Computed values

Formula & Space group & Functional & Result \\
\hline
AlCd17Mg3Te21 & Cm, No. 8 & HSE06 & calculated widest gap near the Fermi level 1.231 eV; calculated gap between filled and empty levels 0.000 eV \\
S2Zr & R-3m, No. 166 & N12 & hole mass (harmonic mean over directions) 1.008 m_e \\
Li4BaBi2 & R-3m & r2SCAN & hole mass (harmonic mean over directions) 0.251 m_e \\
IrNi4 & I4/m, No. 87 & PBEsol+DMFT & largest lasting moment of a d shell in the paramagnet 0.174 μB; largest instantaneous moment of a d shell 1.052 μB; mass enhancement of the quasiparticles 1.555 \\